First-principles data

Q: What does PBEsol give for the band of the wag of NH2 bonded to two Si (one mode per cell) at the reacting site before the step N-MoCl4* + NH3 → N-MoCl3(NH2)* + HCl (earlier: MoCl5 binds at N-H and loses Cl as HCl; one surface proton had also moved) on NH$_2$/NH-terminated β-Si$_3$N$_4$(0001) (6.0 NH$_2$ nm⁻², 6.0 NH nm⁻²) (simulation cell of 1.5 nm²) (remark: not checked against measurements)?
A: The infrared intensity per cell for polarization perpendicular to the surface is 10 km/mol.

Q: What does PBEsol give for the band of the rock of CH3 bonded to N (the 3rd highest in wavenumber of 4 such; one mode per cell) at the reacting site before the step O-H* + O-SiMe2(NMe2)* → (O)2SiMe2* + HNMe2 (earlier: SiMe2(NMe2)2 binds at O-H and loses NMe2 as HNMe2) on amorphous SiO$_2$ surface carrying 4.1 × 10¹⁴ OH/cm² (simulation cell of 1.5 nm²) (remark: not checked against measurements; one small patch, and a learned potential made the glass)?
A: The infrared intensity per cell for polarization perpendicular to the surface is 0.4 km/mol.

Task: estimate the r²SCAN+rVV10 result for the band of the bend of OH bonded to two Hf (the highest in wavenumber of 5 such; one mode per cell) at the reacting site after the step O-H* + HfBr4 → O-HfBr3* + HBr on OH-covered monoclinic HfO$_2$(-111) (2.3 terminal OH nm⁻², 2.3 bridging OH nm⁻²) (simulation cell of 1.3 nm²) (remark: not checked against measurements; the product may have lower forms).
Answer: infrared intensity per cell for polarization perpendicular to the surface 0.7 km/mol

Q: What does r²SCAN+rVV10 give for the band of the bend of SiH bonded to three Si (2 modes per cell) at the reacting site after the step SiH2* → SiH* + H* (bridging neighbouring atoms of two dimers in one row (Si and Ge)) on otherwise clean Si(001)-2×1 (2.4 nm² cell) (remark: not checked against measurements; this method's intensities are noisy on Si and Ge, and weak ones by twofold or more; the product may have lower forms)?
A: The infrared intensity per cell for polarization perpendicular to the surface is 0.1 km/mol.

Q: What does rev-vdW-DF2 give for the band of the torsion of CH3 bonded to N (the lower in wavenumber of 2 such; 4 modes per cell) at the reacting site after the step Hf(NMe2)4 → Hf(NMe2)3* + NMe2* on bare Ru(0001) (1.0 nm² cell) (remark: not checked against measurements; the product may have lower forms)?
A: The infrared intensity per cell for polarization perpendicular to the surface is 0.3 km/mol.

Task: estimate the rev-vdW-DF2 result for the band of the rock of CH3 bonded to C (mixed with the C-C stretch of CH3 bonded to C; the lower in wavenumber of 2 such; one mode per cell) at the reacting site after the step EtSH → SEt* + H* (EtSH dissociates at a bond to H) on bare molybdenum (110) substrate (simulation cell of 1.1 nm²) (remark: not checked against measurements; the product may have lower forms).
Answer: infrared intensity per cell for polarization perpendicular to the surface 5.6 km/mol

Task: estimate the PBEsol result for the band of the bend of OH bonded to two Al (the 4th highest in wavenumber of 4 such; 4 modes per cell) at the reacting site before the step O-H* + O-MoF5* → (O)2MoF4* + HF (earlier: MoF6 binds at O-H and loses F as HF) on hydroxylated α-Al2O3(0001), with 15.3 bridging OH per nm² (1.4 nm² cell) (remark: not checked against measurements; less sure, as it couples to atoms that were held; rough, from few k-points).
Answer: infrared intensity per cell, sum of the two in-plane polarizations 980 km/mol